First-principles data

Sc$_2$C (space group Pnnm, No. 58) by r²SCAN => electrons per atom (filled shells, Sc 3d) 1.7, band centre from the Fermi level (filled shells, Sc 3d) -1.76 eV, electrons per atom (filled shells, C 2p) 3.6, band centre from the Fermi level (filled shells, C 2p) -2.44 eV
Nb$_2$Au$_3$ (space group I4/mmm, No. 139) by r²SCAN => absorption of a small sphere in water (400 to 700 nm) 19 μm²/μm³, absorption of a small sphere in water (700 to 1350 nm) 4.2 μm²/μm³
In$_2$AlCrSe$_6$ (space group C2/c, No. 15) by r²SCAN => nearest neighbours (Al–Se) 2.52 Å, nearest neighbours (Cr–Se) 2.55 Å, nearest neighbours (In–Se) 2.56 Å
RbPaNpO$_6$ (space group Imma, No. 74) by r²SCAN => energy of formation -3.19 eV/atom
Sr2MnPt3Si4 (space group P-4m2) by r²SCAN => mean Bader basin volume (Sr) 16.9 Å³, mean Bader basin volume (Mn) 13.8 Å³, mean Bader basin volume (Pt) 25.5 Å³, mean Bader basin volume (Si) 15.1 Å³
Ba3O2S (space group P-3m1) by r²SCAN => hole mass (in the ab plane) 1.5 m_e, hole mass (along c) 4.8 m_e
Ba$_9$La$_2$S$_{12}$ (space group C2/m, No. 12) by HSE06 => computed band gap with spin-orbit coupling 3.14 eV
Sc$_{11}$Sb$_3$O$_{24}$ (space group P1, No. 1) by r2SCAN shifted to the HSE06 gap => onset of direct absorption at 1 per μm 4.80 eV, computed onset above band gap 0.08 eV, onset of direct absorption at 10 per μm 6.07 eV, direct absorption at 589 nm 0.00 per μm, efficiency of an ideal solar cell 0.5 μm thick by direct absorption 0.0 %
La$_4$ScSb$_5$ (space group I4/mmm, No. 139) by r2SCAN+rVV10 => interband ε2 (3 eV) 11, interband ε2 (5 eV) 9.7
MgZrSn (space group P4/nmm, No. 129) by r²SCAN => states at the Fermi level per eV per atom of its element (Zr 4d) 0.85, states at the Fermi level per eV per atom of its element (Sn 5s) 0.034, states at the Fermi level per eV per atom of its element (Sn 5p) 0.14
NiRhBi$_6$ (space group C2/m, No. 12) by r2SCAN+rVV10 => mean Bader charge (Ni) -0.24 e, mean Bader charge (Rh) -0.58 e, mean Bader charge (Bi) 0.14 e
Ca$_2$Ag (space group C2/m, No. 12) by r²SCAN => plasma frequency 4.01 eV, rms Fermi velocity 5.33 ×10⁵ m/s, resistivity times mean free path 17.6 ×10⁻¹⁶ Ω m², lowest plasma frequency 3.59 eV, highest plasma frequency 4.65 eV, resistivity times mean free path along best axis 13.8 ×10⁻¹⁶ Ω m²